First-principles data

r2SCAN predicts that Cr7Mo4NbTa2V2 (I-42m, #121) has a ΔHf of 0.17 eV/atom.

HISS gives CuSb2U (P4/nmm, #129) an electronic density of states near the Fermi level (within about 0.2 eV) of 0.320 states/eV per atom, a near-EF spin polarization of 31.75 % and a max. atomic spin moment ms of 2.114 μ_B.